First-principles data

Q: What does SevenNet-0 (machine-learned potential) give for Ti3TaNb2W3Al3 in Imm2?
A: The E_f is -0.2 eV/atom.

Task: estimate the PBEsol+D3(BJ) result for CdCl6Cs2Sr in Fm-3m.
Answer: E_f -2.0 eV/atom

Task: estimate the DFT (r2SCAN) result for CIr in P63/mmc.
Answer: lowest ω_opt(Γ) (< 0 if imaginary) -943.3 cm^-1

Task: estimate the DFT (r2SCAN) result for AsB2P in I-42d (uniaxially strained by -3% along [110]).
Answer: V/N 12 Å³/atom